Calculated properties

We ran PBEsol on the band of the bend of OH bonded to Si (mixed with the Si-O stretch of OH bonded to Si; motion of the slab's own bonds; the higher in wavenumber of 2 such; one mode per cell) at the reacting site after the step O-HfCl3* + H2O2 → O-HfCl2(OOH)* + HCl (earlier: HfCl4 binds at O-H and loses Cl as HCl) on hydroxylated (101) face of α-cristobalite SiO₂ with 4.9 OH nm⁻² present as single silanols (slab model with a cell area of 1.6 nm²) (remark: not checked against measurements; the product may have lower forms) and found that its infrared intensity (per cell, field normal to the surface) is 40 km/mol.